{"compound": "(100) Al₂AuZr₂ surface", "space_group": "P4/mbm, #127", "system": "16.4 Å film", "method": "PBEsol", "surface energy σ [J/m²]": 1.99}
{"compound": "BaAl2Sn2", "space_group": "I4/mmm", "system": "(100) surface, 7.0 Å film", "method": "r2SCAN", "remark": "doubtful: it includes the strain energy of another functional's geometry", "surface energy σ [J/m²]": 0.54}
{"compound": "NiBi", "space_group": "Cmcm", "system": "(100) surface, 5.5 Å film", "method": "LDA", "remark": "doubtful: it includes the strain energy of another functional's geometry", "surface energy σ [J/m²]": 0.99}
{"compound": "(110) ordered CuS₀.₅Te₀.₅ surface", "space_group": "I4̄2d, #122", "system": "3.9 Å film", "method": "PBEsol", "surface energy σ [J/m²]": 0.42}
{"compound": "(010) In₂Mg surface", "space_group": "Cm, #8", "system": "8.4 Å film", "method": "r2SCAN", "surface energy σ [J/m²]": 0.51}
{"compound": "(100) Ga₂CuAsTe₂ surface", "space_group": "I4̄m2, #119", "system": "10.4 Å film", "method": "WC", "remark": "doubtful: it includes the strain energy of another functional's geometry", "surface energy σ [J/m²]": 0.58}
{"compound": "(010) RuUB₄ surface", "space_group": "Cmmm, #65", "system": "14.0 Å film", "method": "SevenNet-0 (machine-learned potential)", "surface energy σ [J/m²]": 1.93}
{"compound": "SrAgAl2Si", "space_group": "Imm2", "system": "(010) surface, 4.4 Å film", "method": "vdW-DF-C09", "remark": "doubtful: it includes the strain energy of another functional's geometry", "surface energy σ [J/m²]": 1.18}
{"compound": "(112̄0) ordered Mg₀.₈Zn₀.₂Se surface", "space_group": "R3m, #160", "system": "6.2 Å film", "method": "PET-OMat-S (machine-learned potential)", "surface energy σ [J/m²]": 0.43}
{"compound": "(010) NiZr₂S₄ surface", "space_group": "Cm, #8", "system": "9.1 Å film", "method": "PBEsol", "surface energy σ [J/m²]": 1.04}
{"compound": "NbP₂ (niobium diphosphide)", "space_group": "C2/m, #12", "system": "(110) surface plane, 6.0 Å film", "method": "vdW-DF3-opt2", "remark": "doubtful: it includes the strain energy of another functional's geometry", "surface energy σ [J/m²]": 1.81}
{"compound": "ZnWO₄ (zinc tungsten oxide)", "space_group": "P2₁/c, #14", "system": "(001) surface plane, 5.1 Å film", "method": "r2SCAN", "surface energy σ [J/m²]": 0.82}
{"compound": "(110) NiIrSi surface", "space_group": "F4̄3m, #216", "system": "15.4 Å film", "method": "HSE06", "remark": "doubtful: it includes the strain energy of another functional's geometry", "surface energy σ [J/m²]": 2.21}
{"compound": "(112̄0) Pd₃Co₅ surface", "space_group": "R3m, #160", "system": "5.2 Å film", "method": "r2SCAN+rVV10", "remark": "doubtful: it includes the strain energy of another functional's geometry", "surface energy σ [J/m²]": 2.20}
{"compound": "(001) Nb₄Ti surface", "space_group": "C2/m, #12", "system": "8.3 Å film", "method": "PET-OMAD-S (machine-learned potential)", "surface energy σ [J/m²]": 2.40}
{"compound": "(100) Sc₂La₂Sb₂P surface", "space_group": "I4/mmm, #139", "system": "4.8 Å film", "method": "PET-OMat-S (machine-learned potential)", "surface energy σ [J/m²]": 0.63}
{"compound": "(112̄0) WRaF₆ surface", "space_group": "R3̄m, #166", "system": "7.6 Å film", "method": "PET-MAD-S 1.6 (machine-learned potential)", "surface energy σ [J/m²]": 0.34}
{"compound": "(101) ScBaP surface", "space_group": "P4/nmm, #129", "system": "7.8 Å film", "method": "HSE06", "remark": "doubtful: it includes the strain energy of another functional's geometry", "surface energy σ [J/m²]": 0.86}
{"compound": "(100) SnPb₄Se₅ surface", "space_group": "C2/m, #12", "system": "12.4 Å film", "method": "r2SCAN", "surface energy σ [J/m²]": 0.36}
{"compound": "NiAu2Sn4", "space_group": "C2/m", "system": "(001) surface, 17.3 Å film", "method": "N12", "remark": "doubtful: it includes the strain energy of another functional's geometry", "surface energy σ [J/m²]": 0.77}
{"compound": "CeSbTe", "space_group": "P4/nmm", "system": "(001) surface, 9.0 Å film", "method": "PBEsol+SOC", "surface energy σ [J/m²]": 0.40}
{"compound": "(100) IrBaGe surface", "space_group": "P4/nmm, #129", "system": "10.5 Å film", "method": "MACE-MPA-0 (machine-learned potential)", "surface energy σ [J/m²]": 0.61}
{"compound": "(110) In₂CuLa surface", "space_group": "Cmcm, #63", "system": "8.3 Å film", "method": "HSE06", "remark": "doubtful: it includes the strain energy of another functional's geometry", "surface energy σ [J/m²]": 1.02}
{"compound": "(001) ordered Cs₀.₂Rb₀.₈Br surface", "space_group": "I4/mmm, #139", "system": "17.3 Å film", "method": "optB88-vdW", "remark": "doubtful: it includes the strain energy of another functional's geometry", "surface energy σ [J/m²]": 0.20}
{"compound": "(001) AgMgBa surface", "space_group": "Pnma, #62", "system": "13.5 Å film", "method": "HSE06", "remark": "doubtful: it includes the strain energy of another functional's geometry", "surface energy σ [J/m²]": 0.52}
{"compound": "Y₂Zr₂O₇ (yttrium zirconate)", "space_group": "C2/m, #12", "system": "(010) surface plane, 14.1 Å film", "method": "PET-OMAD-S+D3(BJ) (machine-learned potential)", "surface energy σ [J/m²]": 1.52}
{"compound": "SrSeO₃ (strontium selenite)", "space_group": "Pnma, #62", "system": "(100) surface plane, 12.5 Å film", "method": "HSE06", "surface energy σ [J/m²]": 0.25}
{"compound": "(100) Sn₂AgMgSr surface", "space_group": "I4̄m2, #119", "system": "13.8 Å film", "method": "BEEF-vdW", "remark": "doubtful: it includes the strain energy of another functional's geometry", "surface energy σ [J/m²]": 0.73}
{"compound": "(010) HgAg₂GeSe₃Te surface", "space_group": "Cm, #8", "system": "4.2 Å film", "method": "LDA", "remark": "doubtful: it includes the strain energy of another functional's geometry", "surface energy σ [J/m²]": 0.46}
{"compound": "MoP₂ (molybdenum diphosphide)", "space_group": "Cmc2₁, #36", "system": "(100) surface plane, 7.8 Å film", "method": "PBEsol", "surface energy σ [J/m²]": 2.57}
{"compound": "(100) ordered ZnS₀.₈Te₀.₂ surface", "space_group": "I4̄, #82", "system": "8.7 Å film", "method": "r2SCAN", "surface energy σ [J/m²]": 0.93}
{"compound": "(100) MoTi surface", "space_group": "Pmmn, #59", "system": "6.6 Å film", "method": "PBEsol", "surface energy σ [J/m²]": 2.51}